Computed values

[r2SCAN+rVV10] (0001) surface of β-Si3N4 with 6.0 OH and 6.0 NH groups per square nanometre, (dimethylamino)trimethylsilane adsorbed, in-plane cell area 1.50 nm² (remark: not checked against measurements; the slab has a lower form): adsorption energy for molecular (undissociated) adsorption, negative if favorable = -0.94 eV